Calculated properties

| Crystal | Space group | System | Theory | Remark | Result |
|---|---|---|---|---|---|
| Ti3AlC | Pm-3m | - | HSE03 | - | density of states within about 0.4 eV of the Fermi level 0.505 states/eV per atom |
| PdSn6Bi2 intermetallic | P31m, No. 157 | substitutional Cd on the Bi site (Cd_Bi), 1 out of 6 | DFT-r2SCAN | - | density of states within about 0.4 eV of the Fermi level 0.420 states/eV per atom |
| Hf4RhPd3 | Pm | Ni substituting for Pd (site 2 of 3), 1 in 12 | DFT-r2SCAN | - | density of states within about 0.4 eV of the Fermi level 0.711 states/eV per atom |
| lanthanum rhodium platinum phosphide La2Rh3PtP4 | C222, No. 21 | neutral antisite Pt on the Rh sublattice (Pt_Rh) (4-fold site), supercell of 30 atoms | DFT-PBEsol | - | density of states within about 0.4 eV of the Fermi level 0.458 states/eV per atom |
| Ca2Pt3AuGe4 | P-4m2 | neutral B interstitial, 30-atom cell | HSEsol | - | density of states within about 0.4 eV of the Fermi level 0.329 states/eV per atom |
| W2Mo4C5Si | P3m1 | - | DFT-HSE06 | - | density of states within about 0.4 eV of the Fermi level 0.245 states/eV per atom |
| barium titanium ruthenium oxide Ba2TiRuO6 | P4/mmm, No. 123 | - | r²SCAN+D3(BJ)-ATM | - | density of states within about 0.4 eV of the Fermi level 0.171 states/eV per atom; spin polarisation near the Fermi level -50.23 %; largest spin moment on one atom 1.226 μB |
| barium palladium germanide BaPd3Ge | Imma, No. 74 | substitutional Si on the Ge site (Si_Ge), 1 out of 6 | DFT-PBEsol | - | density of states within about 0.4 eV of the Fermi level 0.411 states/eV per atom |
| palladium niobium selenide PdNb2Se6 | C2/m, No. 12 | neutral vacant Se site (Va_Se) (site 3 of 3), supercell of 27 atoms | DFT-HSE06 | - | density of states within about 0.4 eV of the Fermi level 0.243 states/eV per atom |
| Hf2V3Co | R-3m | neutral N interstitial, 24-atom cell | DFT-HSE06 | - | density of states within about 0.4 eV of the Fermi level 0.583 states/eV per atom |
| Hf3Pb intermetallic | Pm-3m, No. 221 | - | DFT (LDA) | - | density of states within about 0.4 eV of the Fermi level 1.092 states/eV per atom |
| In7Sn3 intermetallic | P6_3mc, No. 186 | substitutional Hg on the In site (Hg_In) (6-fold site), 1 out of 28 | DFT-PBEsol | - | density of states within about 0.4 eV of the Fermi level 0.508 states/eV per atom |
| iron cobalt tin nitride Fe2CoSnN | P4/mmm, No. 123 | neutral antisite Co on the Sn sublattice (Co_Sn), supercell of 30 atoms | DFT (LDA) | - | density of states within about 0.4 eV of the Fermi level 0.939 states/eV per atom; spin polarisation near the Fermi level -20.46 %; net spin moment of the cell 24.18 μB; largest spin moment on one atom 1.857 μB |
| Ba8Pt5 intermetallic | Amm2, No. 38 | neutral vacant Ba site (Va_Ba) (4-fold site), supercell of 26 atoms | r²SCAN+SOC | - | density of states within about 0.4 eV of the Fermi level 0.612 states/eV per atom |
| Ta2NbWC2 | P3m1 | neutral Nb-on-W antisite, 24-atom cell | HISS | - | density of states within about 0.4 eV of the Fermi level 0.265 states/eV per atom |
| ordered Mn3Si0.5Ge0.5 | P4/mmm, No. 123 | - | DFT-PBEsol | doubtful | density of states within about 0.4 eV of the Fermi level 0.881 states/eV per atom; spin polarisation near the Fermi level 71.80 %; largest spin moment on one atom 2.465 μB; energy of mixing from Mn3Ge and Mn3Si in the Fm-3m structure 2.891 meV/atom |
| PtNiCu2 intermetallic | P4mm, No. 99 | - | WC | - | density of states within about 0.4 eV of the Fermi level 1.097 states/eV per atom |
| V2Al3 intermetallic | C2/m, No. 12 | neutral vacant Al site (Va_Al) (14-fold site), supercell of 30 atoms | DFT-r2SCAN | - | density of states within about 0.4 eV of the Fermi level 0.549 states/eV per atom |
| hafnium gold nitride Hf2AuN | P6_3/mmc, No. 194 | substitutional Sb on the Au site (Sb_Au), 1 out of 8 | HSEsol | - | density of states within about 0.4 eV of the Fermi level 0.311 states/eV per atom |
| Ti2Co2Cu2GaAl | P-4m2, No. 115 | - | BEEF-vdW | - | density of states within about 0.4 eV of the Fermi level 0.778 states/eV per atom |
| Sr4Mg4GaSn3 intermetallic | Pm, No. 6 | - | DFT-r2SCAN | - | density of states within about 0.4 eV of the Fermi level 0.307 states/eV per atom; energy of mixing from SrMgSn and SrMgGa in the Pnma structure 4.996 meV/atom |
| Nb4ZnC2P | P-6m2, No. 187 | substitutional Au on the Zn site (Au_Zn), 1 out of 4 | DFT-PBEsol | - | density of states within about 0.4 eV of the Fermi level 0.330 states/eV per atom |
| kagome FeGe | - | substitutional Al on the Fe site (Al_Fe), 1 out of 18 | DFT-PBEsol | - | density of states within about 0.4 eV of the Fermi level 0.821 states/eV per atom; spin polarisation near the Fermi level -47.11 %; net spin moment of the cell 19.93 μB; largest spin moment on one atom 1.616 μB |
| Mg3InLa2PtLi | Cm | - | DFT-PBEsol | - | density of states within about 0.4 eV of the Fermi level 0.649 states/eV per atom |